Calculated properties

## monoclinic Li2SnO3 (space group C2/c)
r²SCAN results
theoretical SOC-corrected minimum direct gap: 4.26 eV

## ordered AuSe0.5S0.5 (space group Cm)
r2SCAN+rVV10 results
theoretical SOC-corrected minimum direct gap: 1.06 eV

## WMo2S6 (space group P3m1)
r2SCAN+rVV10 results
theoretical SOC-corrected minimum direct gap: 1.36 eV

## Sn3(P2O7)2 (space group P2_1/c)
r²SCAN results
theoretical SOC-corrected minimum direct gap: 4.10 eV

## Ag2HgSiTeSe3 (space group Cm)
r2SCAN+rVV10 results
theoretical SOC-corrected minimum direct gap: 0.32 eV

## LiIO3 (space group P6_3)
r²SCAN results
theoretical SOC-corrected minimum direct gap: 4.24 eV

## AgZn2GaTe4 (space group I-42m)
r2SCAN+rVV10 results
theoretical SOC-corrected minimum direct gap: 1.03 eV

## Sb2Se3 (space group R-3c)
r2SCAN+rVV10 results
theoretical SOC-corrected minimum direct gap: 0.22 eV
expt.: Sb2Se3 (phase not stated): smallest direct gap = 1.17 eV (polycrystal, stoichiometric)